PBEsol, on the structure from r2SCAN gives monoclinic S6 Sn2 Zr1 (C2/m) an electronic permittivity in PBEsol of 7.96.

PBEsol, on the structure from r2SCAN+U predicts that Li2AgFeF6 (R3) has an electronic permittivity in PBEsol of 3.55.

PBEsol, on the structure from r2SCAN+rVV10 gives α-germanium monoselenide (Pnma) an electronic permittivity in PBEsol of 17.66.